Compound & Space group & Case & Functional & Distance from the Y atom to its nearest neighbour, P (charge 0) [Å] & Displacement of the Y atom from the lattice site (charge 0) [Å] \\
\hline
GaAl3P4 & P-43m & Y on Ga's site, an ordered alloy & r2SCAN & 2.66 & 0.03 \\